Simulation summary

the gas-phase silylation MoCp2Cl2 + SiH4 → Mo(SiH3)CpCl2 + CpH; ωB97X-D3(BJ); new Mo–Si bond length in the first product 2.50 Å; Mo-Si Mayer BO (bond formed, product 1) 0.93; Hirshfeld charge of Mo in the first product 0.44 e; H-C distance (new bond, second product) 1.11 Å; BO_Mayer(H–C) of the new bond in product 2 0.92